{"compound": "IM2 (aqueous Sn–O cleavage by HF2⁻, Sn(OH)F2-OSn(OH)3 cluster model of SnO2)", "system": "3 further explicit waters, etchant at 1 mol/L, a path on which the metal first binds the new group; at this point: with the bond whole and a new group other than water on the metal", "method": "ωB97M-V/SMD//B3LYP-D4", "Wiberg bond order (WBO) of the tin–oxygen bond to the leaving group": 0.41, "partial charge on the central Sn from IAO population analysis [e]": 2.10, "intrinsic atomic orbital (IAO) charge of the departing oxygen [e]": -0.86}
{"compound": "second transition state in the aqueous cleavage of the Sn-O bond of SnF3-OSi(OH)3 (a cluster model of a silicate of Sn) by F⁻", "system": "3 further explicit waters, etchant at 1 mol/L, a path on which the metal first binds the new group; at this point: H transfer", "method": "ωB97M-V/SMD//B3LYP-D4", "Wiberg bond order (WBO) of the tin–oxygen bond to the leaving group": 0.39, "partial charge on the central Sn from IAO population analysis [e]": 2.09, "intrinsic atomic orbital (IAO) charge of the departing oxygen [e]": -0.96}